Calculated properties

At the DFT (r2SCAN) level, ZrTi2InC [P4/mmm, no. 123] shows a density of states within about 0.2 eV of the Fermi level of 0.772 states/eV per atom, a Drude plasma energy (mean over directions) of 2.833 eV, a Drude plasma energy (in the basal plane) of 2.627 eV, a Drude plasma energy (along c) of 3.206 eV, a resistivity times mean free path, ρλ (mean over directions) of 16.28 10⁻¹⁶ Ω m² and a resistivity times mean free path, ρλ (in the basal plane) of 18.18 10⁻¹⁶ Ω m².
According to hybrid DFT (HSE06), NaTl4Br3I2 [C2/m, no. 12] has a volume of 39 Å³ per atom.